langbeinite-type W3Mg2Cs2O12 by DFT (r2SCAN) -> ∂Eg/∂p 19.9 meV/GPa, calculated band gap volume deformation potential -0.87 eV, calculated V(∂Eg^dir/∂V) -1.08 eV, bulk modulus 43.7 GPa
silicon diselenide (I-42d) by r2SCAN+rVV10 -> ∂Eg/∂p -95.5 meV/GPa, calculated band gap volume deformation potential 2.52 eV, calculated V(∂Eg^dir/∂V) 5.59 eV, bulk modulus 26.4 GPa
barium zincate (Pna21) by DFT (r2SCAN) -> ∂Eg/∂p 27.0 meV/GPa, calculated band gap volume deformation potential -2.21 eV, calculated V(∂Eg^dir/∂V) -1.75 eV, bulk modulus 81.8 GPa
W3MoTe4Se4 (P3m1) by r2SCAN+rVV10 -> ∂Eg/∂p 45.6 meV/GPa, calculated band gap volume deformation potential -1.66 eV, calculated V(∂Eg^dir/∂V) -1.66 eV, bulk modulus 36.4 GPa
orthorhombic perovskite calcium zirconium sulfide by DFT (r2SCAN) -> ∂Eg/∂p -7.5 meV/GPa, calculated band gap volume deformation potential 0.55 eV, calculated V(∂Eg^dir/∂V) 0.55 eV, bulk modulus 73.5 GPa
PrKS2 (R-3m) by r2SCAN+rVV10 (remark: 4f levels left out) -> ∂Eg/∂p -43.9 meV/GPa, calculated band gap volume deformation potential 1.91 eV, calculated V(∂Eg^dir/∂V) 2.07 eV, bulk modulus 43.6 GPa
SnRbSe2S (P-1) by r2SCAN+rVV10 -> ∂Eg/∂p -115 meV/GPa, calculated band gap volume deformation potential 1.72 eV, calculated V(∂Eg^dir/∂V) 1.15 eV, bulk modulus 15.0 GPa
ordered Mg0.5Cd0.5Te (P3m1) by r2SCAN+rVV10 -> ∂Eg/∂p -48.1 meV/GPa, calculated band gap volume deformation potential 1.77 eV, calculated V(∂Eg^dir/∂V) -2.12 eV, bulk modulus 36.8 GPa
Bi3In5S12 (C2/m) by DFT (r2SCAN) -> ∂Eg/∂p -7.7 meV/GPa, calculated band gap volume deformation potential 0.34 eV, bulk modulus 43.7 GPa
BaCaCo2Fe2O7 (P1) by r2SCAN+U -> ∂Eg/∂p -20.5 meV/GPa, calculated band gap volume deformation potential 2.07 eV, calculated V(∂Eg^dir/∂V) 1.89 eV, volume scaling exponent of the magnetic moment 0.11, bulk modulus 101 GPa
Ba2GeF8 (C2/m) by DFT (r2SCAN) -> ∂Eg/∂p 48.1 meV/GPa, calculated band gap volume deformation potential -2.25 eV, calculated V(∂Eg^dir/∂V) -2.07 eV, bulk modulus 46.9 GPa
Mg2CoH5 (P4/nmm) by DFT (r2SCAN) -> ∂Eg/∂p -3.4 meV/GPa, calculated band gap volume deformation potential 0.26 eV, calculated V(∂Eg^dir/∂V) -0.09 eV, bulk modulus 76.4 GPa
AuLa2As2O (C2/m) by DFT (r2SCAN) -> ∂Eg/∂p -4.4 meV/GPa, calculated band gap volume deformation potential 0.34 eV, calculated V(∂Eg^dir/∂V) 0.64 eV, bulk modulus 77.2 GPa
double perovskite CrMnLa2O6 by r2SCAN+U -> ∂Eg/∂p -7.2 meV/GPa, calculated band gap volume deformation potential 1.22 eV, calculated V(∂Eg^dir/∂V) 0.30 eV, volume scaling exponent of the magnetic moment 0.22, bulk modulus 169 GPa
Sn2Sb2Te4S (P-3m1) by r2SCAN+rVV10 -> ∂Eg/∂p -134 meV/GPa, calculated band gap volume deformation potential 4.63 eV, calculated V(∂Eg^dir/∂V) 4.63 eV, bulk modulus 34.5 GPa
Ag2BaO2 (I41/amd) by DFT (r2SCAN) -> ∂Eg/∂p 2.7 meV/GPa, calculated band gap volume deformation potential -0.16 eV, calculated V(∂Eg^dir/∂V) -0.16 eV, bulk modulus 59.0 GPa
C13H18N2OS (Cc) by r2SCAN+rVV10 -> ∂Eg/∂p 7.3 meV/GPa, calculated band gap volume deformation potential -0.08 eV, calculated V(∂Eg^dir/∂V) 0.03 eV, bulk modulus 11.6 GPa
GaPd2Hf2Sb (I-42d) by DFT (r2SCAN) -> ∂Eg/∂p 7.2 meV/GPa, calculated band gap volume deformation potential -0.99 eV, calculated V(∂Eg^dir/∂V) -0.99 eV, bulk modulus 137 GPa
cadmium chloride hydroxide (P63mc) by r2SCAN+rVV10 -> ∂Eg/∂p 39.7 meV/GPa, calculated band gap volume deformation potential -1.87 eV, calculated V(∂Eg^dir/∂V) -1.87 eV, bulk modulus 47.1 GPa
AgCs2F4 (Cmce) by DFT (r2SCAN) -> ∂Eg/∂p -106 meV/GPa, calculated band gap volume deformation potential 3.25 eV, calculated V(∂Eg^dir/∂V) 4.08 eV, volume scaling exponent of the magnetic moment 0.11, bulk modulus 30.5 GPa
indium antimonate (Cmmm) by DFT (r2SCAN) -> ∂Eg/∂p 48.2 meV/GPa, calculated band gap volume deformation potential -8.55 eV, calculated V(∂Eg^dir/∂V) -8.55 eV, bulk modulus 177 GPa
TiBeLa3S7 (P63) by DFT (r2SCAN) -> ∂Eg/∂p -25.1 meV/GPa, calculated band gap volume deformation potential 1.54 eV, calculated V(∂Eg^dir/∂V) 1.32 eV, volume scaling exponent of the magnetic moment 2.38, bulk modulus 61.4 GPa
elpasolite-type N2H8NaGaF6 by DFT (r2SCAN) -> ∂Eg/∂p 111 meV/GPa, calculated band gap volume deformation potential -4.95 eV, calculated V(∂Eg^dir/∂V) -4.95 eV, bulk modulus 44.6 GPa
CaCo2P4O14 (P1) by r2SCAN+U -> ∂Eg/∂p 32.0 meV/GPa, calculated band gap volume deformation potential -2.56 eV, calculated V(∂Eg^dir/∂V) -2.56 eV, volume scaling exponent of the magnetic moment -0.02, bulk modulus 80.0 GPa
Rb4Ca3Br10 (I4/mmm) by r2SCAN+rVV10 -> ∂Eg/∂p 103 meV/GPa, calculated band gap volume deformation potential -2.13 eV, calculated V(∂Eg^dir/∂V) -2.64 eV, bulk modulus 20.7 GPa
BaAs2O6 (P63/mcm) by DFT (r2SCAN) -> ∂Eg/∂p 62.7 meV/GPa, calculated band gap volume deformation potential -7.15 eV, calculated V(∂Eg^dir/∂V) -8.31 eV, bulk modulus 114 GPa
VAlO3 (Pnma) by r2SCAN+U -> ∂Eg/∂p -2.3 meV/GPa, calculated band gap volume deformation potential 0.55 eV, calculated V(∂Eg^dir/∂V) 1.47 eV, volume scaling exponent of the magnetic moment 0.17, bulk modulus 239 GPa
CoK2P4O12 (Cc) by r2SCAN+U -> ∂Eg/∂p -15.8 meV/GPa, calculated band gap volume deformation potential 0.61 eV, calculated V(∂Eg^dir/∂V) 0.60 eV, volume scaling exponent of the magnetic moment 0.00, bulk modulus 38.5 GPa
Sr2PN3 (Cmcm) by DFT (r2SCAN) -> ∂Eg/∂p 5.2 meV/GPa, calculated band gap volume deformation potential -0.56 eV, calculated V(∂Eg^dir/∂V) -0.71 eV, bulk modulus 109 GPa
Bi2O2Se (C2/c) by r2SCAN+rVV10 -> ∂Eg/∂p -72.1 meV/GPa, calculated band gap volume deformation potential 3.96 eV, calculated V(∂Eg^dir/∂V) 2.34 eV, bulk modulus 54.9 GPa
Ga2Li2GeS6 (Fdd2) by DFT (r2SCAN) -> ∂Eg/∂p -17.3 meV/GPa, calculated band gap volume deformation potential 0.57 eV, calculated V(∂Eg^dir/∂V) -1.51 eV, bulk modulus 32.9 GPa
Ti2Pd2GaBi (I-42d) by DFT (r2SCAN) -> ∂Eg/∂p 6.2 meV/GPa, calculated band gap volume deformation potential -0.77 eV, calculated V(∂Eg^dir/∂V) -0.77 eV, bulk modulus 123 GPa